* cassiterite (SnO2), Ni_{Sn} defect, charge -1, spin 3/2, about D2h symmetry, nucleus: Ni with 6 O at 2.00 to 2.03 Å, part of the defect and with the most spin: DD-PBE0 on HSE06 geometries (remark: transition-metal guests' couplings missed their lab check; the ground state is unsure; the orbital term is left out, and may be large) axial ⁶¹Ni hyperfine coupling b (A∥ = a + 2b) 16.3 MHz